Ca3ZnO (Pm-3m) by r²SCAN+rVV10 -> formation energy -1.35 eV per atom